Computed values

a-In–Ga–Zn–O with cation ratio In:Ga:Zn = 4:1:1, In atom (bonded to 6 O; 3.82 Å from the defect) at an O vacancy holding one H (charge +1; as H on metal; the missing O was bonded to 4 In; nearest metals In at 2.0 Å, In at 2.1 Å, In at 2.2 Å, In at 2.8 Å and In at 3.7 Å) by r2SCAN meta-GGA (remark: such values missed their lab check, which had only other elements; a learned potential made the glass) => C_Q (e²qQ/h) of ¹¹⁵In 125 MHz, quadrupole asymmetry parameter η 0.27
cubic indium(III) arsenide (InAs) (F-43m), Al_In at the ISF on the (111) plane, charge state 0, relative to its bulk site by r²SCAN (VASP) (remark: not checked against measurements) => site energy ΔE in a hexagonal (h) stacking environment, 0.4 Å from the centre of the planar defect towards the cation-terminated face 0.010 eV, relative defect energy ΔE at a hexagonal (h) site 3.1 Å from the fault mid-plane towards the anion-polar face 0.013 eV, site energy at 4.0 Å from the fault center toward the cation face (cubic stacking) -0.004 eV, site energy at 11.1 Å from the fault center toward the cation face (cubic stacking) 0.000 eV
gaseous C2F5Br, name: bromopentafluoroethane by ωB97M-V//ωB97X-D3(BJ) => bromine 4p content of the orbital containing the added electron in the relaxed negative ion 62 %, carbon 2p content of the orbital containing the added electron in the relaxed negative ion 19 %, carbon 2s content of the orbital containing the added electron in the relaxed negative ion 7 %, fluorine 2p content of the orbital containing the added electron in the relaxed negative ion 7 %, fraction of the relaxed anion's excess-electron orbital outside the occupied free-atom shells 4 %, root-mean-square (RMS) radius of the orbital occupied by the extra electron in the geometry-optimized anion 1.9 Å
solid In(iPr-amd)3, molecular crystal, space group R3, 1 formula unit per primitive cell, an ordered model of a disordered crystal by rev-vdW-DF2 (remark: this method missed its lab check on differences between like compounds; probably too high, as the crystal has no thermal expansion or disorder) => entropy of sublimation at 298 K and 1 bar 258 J/(mol K)